DFT results

Hg₂Te₃Zn (Imm2) (ε = -2.25% along [100], all other strain components zero) was studied in GGA-PBE, where its strain energy per atom equals 3.453 meV per atom and its longitudinal stress in uniaxial tension (+) or compression (−) equals -1.417 GPa.

antifluorite Na₂Te (under uniaxial strain of +1.6% in the [111] direction) was studied in SCAN (remark: doubtful: the cell may not be fully relaxed), where its strain energy per atom equals 1.474 meV per atom and its longitudinal stress in uniaxial tension (+) or compression (−) equals 0.636 GPa.

CMo₂N₂Ta (Cm) (ε_biax = -0.8% in the (100) plane) was studied in PET-OMat-S (machine-learned potential), where its strain energy per atom equals 3.110 meV per atom and its average of the two in-plane principal stresses (tension taken as positive) equals -5.888 GPa.

ordered Sc₀.₆In₀.₄N (C2/m) (under uniaxial strain of +1% in the [001] direction) was studied in GGA-PBE, where its strain energy per atom equals 1.262 meV per atom and its longitudinal stress in uniaxial tension (+) or compression (−) equals 3.242 GPa.

Within GGA-PBE, ordered Hf₀.₅Ti₀.₅O₂ (P-42₁m) ((110) biaxial strain, ε_∥ = -2.4%, ε_⊥ = 0) (remark: doubtful) is found to have a strain energy per atom of 26.70 meV per atom.

Within GGA-PBEsol, ordered Zr₀.₅Hf₀.₅O₂ (P-4m2) ((001) biaxial strain, ε_∥ = +2%, ε_⊥ = 0) is found to have a strain energy per atom of 15.54 meV per atom and an average of the two in-plane principal stresses (tension taken as positive) of 11.40 GPa.

Ni₃PtSi₄ (Cmc2₁) (under uniaxial strain of -1.6% in the [010] direction) was studied in GFN1-xTB (tight binding) (remark: doubtful: it relaxed to a cell whose proportions differ from the given one's by over 8%), where its strain energy per atom equals 0.493 meV per atom and its longitudinal stress in uniaxial tension (+) or compression (−) equals -1.031 GPa.

Se₄SnZr (I-4) ((110) biaxial strain, ε_∥ = +4.5%, ε_⊥ = 0) was studied in SevenNet-0 (machine-learned potential), where its strain energy per atom equals 8.461 meV per atom and its average of the two in-plane principal stresses (tension taken as positive) equals 0.956 GPa.

Ge2STe (Cm) (+2% biaxial strain in the (001) plane, other dimensions held) was studied in SevenNet-0 (machine-learned potential), where its strain energy per atom equals 3.918 meV per atom and its average of the two in-plane principal stresses (tension taken as positive) equals 1.105 GPa.

Within GGA-PBEsol, O₄SiZr (P6₃mc) (ε_biax = +1% in the (0001) plane) is found to have a strain energy per atom of 1.749 meV per atom and an average of the two in-plane principal stresses (tension taken as positive) of 1.218 GPa.

ClRb (Pm-3m) (ε_biax = +3% in the (111) plane) was studied in SevenNet-0+D3(BJ) (machine-learned potential), where its strain energy per atom equals 4.687 meV per atom and its average of the two in-plane principal stresses (tension taken as positive) equals 0.798 GPa.

akimotoite (MgSiO3) (R-3) (+3% biaxial strain in the (0001) plane, other dimensions held) was studied in r²SCAN, where its strain energy per atom equals 28.60 meV per atom and its average of the two in-plane principal stresses (tension taken as positive) equals 16.41 GPa.

Within REBO (force field), a sheet of MoS₂ (uniaxially strained by +1% along a shortest lattice vector) is found to have a strain energy per atom of 1.260 meV per atom and a uniaxial stress (tension positive) of 1.391 N/m.

BaLiAgGeSe4 (I-4) (+1% uniaxial strain along [001]) was studied in PET-MAD-S 1.6+D3(BJ) (machine-learned potential), where its strain energy per atom equals 0.268 meV per atom and its longitudinal stress in uniaxial tension (+) or compression (−) equals 0.317 GPa.

Within revPBE, CuAu-I ordered InGaAs2 (P-4m2) (-1.5% biaxial strain in the (001) plane) is found to have a strain energy per atom of 3.423 meV per atom and an average of the two in-plane principal stresses (tension taken as positive) of -1.292 GPa.

Within PET-OMat-S (machine-learned potential), zinc-blende OZn (ε = +3% along [111], all other strain components zero) is found to have a strain energy per atom of 7.375 meV per atom and a longitudinal stress in uniaxial tension (+) or compression (−) of 6.300 GPa.

Within GGA-PBE, GaAlAsSb (P3m1) (+1.2% uniaxial strain along [1-100]) is found to have a strain energy per atom of 0.868 meV per atom and a longitudinal stress in uniaxial tension (+) or compression (−) of 0.940 GPa.

HfZrS2TeSe (Pm) (-3.6% biaxial strain in the (001) plane, other dimensions held) was studied in CHGNet 0.3.0+D3(BJ) (machine-learned potential), where its strain energy per atom equals 14.15 meV per atom and its average of the two in-plane principal stresses (tension taken as positive) equals -2.848 GPa.

Within MACE-MPA-0+D3(BJ) (machine-learned potential), GaP (R-3m) (ε_biax = -1% in the (11-20) plane) is found to have a strain energy per atom of 2.115 meV per atom and an average of the two in-plane principal stresses (tension taken as positive) of -1.667 GPa.

Within MACE-MPA-0 (machine-learned potential), TaW (Cmmm) (under uniaxial strain of -1.5% in the [001] direction) is found to have a strain energy per atom of 3.006 meV per atom and a longitudinal stress in uniaxial tension (+) or compression (−) of -3.775 GPa.

α-cristobalite O₂Si (P4₁2₁2) (under uniaxial strain of -0.5% in the [001] direction) was studied in SevenNet-0 (machine-learned potential), where its strain energy per atom equals 0.051 meV per atom and its longitudinal stress in uniaxial tension (+) or compression (−) equals -0.204 GPa.

In₂O₈TaV (Amm2) (under uniaxial strain of -1.2% in the [010] direction) was studied in MACE-MPA-0 (machine-learned potential), where its strain energy per atom equals 0.780 meV per atom and its longitudinal stress in uniaxial tension (+) or compression (−) equals -1.371 GPa.

ordered Ta₀.₅Nb₀.₅N (Pmm2) (sheared by +1.5% between the [100] and [001] axes) was studied in MACE-MPA-0 (machine-learned potential), where its strain energy per atom equals 0.985 meV per atom and its shearing stress equals 1.932 GPa.

Within RPBE, F₃LiNa₂ (P-3m1) (ε_biax = -2% in the (0001) plane) is found to have a strain energy per atom of 3.120 meV per atom and an average of the two in-plane principal stresses (tension taken as positive) of -2.019 GPa.